Calculated properties

gaseous CF3CF2CH3, name: 1,1,1,2,2-pentafluoropropane / G0W0@ωB97X-D3(BJ)//ωB97X-D3(BJ) (remark: not checked against measurements) / binding energy of occupied level 16 (counted from the highest, with levels of like energy grouped) 39.8 eV